According to r²SCAN+SOC, Sb substituting for Nb (5-fold site) in Ba2Nb5O9 (space group P4/mmm) (1 in 10) (remark: doubtful: it includes the strain energy of another functional's geometry) has a substitution energy of 5.3 eV.

According to DFT-r2SCAN, the point defect Ti(Ir) in K2NaIrH6 (space group Fm-3m, no. 225) (on 1 of 4 sublattice sites) (remark: doubtful: the run may have ended in a false, metastable or unconverged electronic or spin state) has a substitution energy of 2.2 eV.

At the r²SCAN+D3(BJ) level, Br substituting for O (6-fold site) in tetragonal SrTiO3 (space group I4/mcm) (1 in 24) (remark: doubtful: it includes the strain energy of another functional's geometry) shows a substitution energy of 5.4 eV.

At the SevenNet-l3i5 (machine-learned potential) level, Ni substituting for Rh in ScRh2CoB (space group P4/mmm) (1 in 12) shows a substitution energy of 0.4 eV.